Simulation summary

* Sn2SbO6 in P4_2/mnm: DFT-r2SCAN density of states at the Fermi level with spin-orbit coupling 0.23 per eV per atom
* Ta4V2Ga3C3 in C2/c: DFT-r2SCAN density of states at the Fermi level with spin-orbit coupling 0.50 per eV per atom